Simulation summary

We ran r2SCAN meta-GGA on Sc2Ag in Pnma and found that its permittivity at 633 nm (ε1) is -0.84 and its permittivity at 633 nm (ε2) is 13. When Sr4Mg3Rh2 in C2/m is calculated with r2SCAN meta-GGA, the permittivity at 633 nm (ε1) is -4.7 and the permittivity at 633 nm (ε2) is 9.0. When Ni5CuGa4 in P4/mmm is calculated with r2SCAN meta-GGA, the permittivity at 633 nm (ε1) is -4.9 and the permittivity at 633 nm (ε2) is 11. When Sr2ZrTaO6 in C2/m is calculated with r2SCAN meta-GGA, the permittivity at 633 nm (ε1) is 1.3 and the permittivity at 633 nm (ε2) is 0.46. We ran r2SCAN meta-GGA on V2Fe3Si in P63/mmc and found that its permittivity at 633 nm (ε1) is 2.9 and its permittivity at 633 nm (ε2) is 27. When LaY5S6 in C2/m is calculated with r2SCAN meta-GGA, the permittivity at 633 nm (ε1) is -6.3 and the permittivity at 633 nm (ε2) is 2.0. We ran r2SCAN meta-GGA on La2ScAl in P21/m and found that its permittivity at 633 nm (ε1) is -3.8 and its permittivity at 633 nm (ε2) is 22. We ran r2SCAN meta-GGA on Mg8PdCu2 in C2/m and found that its permittivity at 633 nm (ε1) is -23 and its permittivity at 633 nm (ε2) is 19.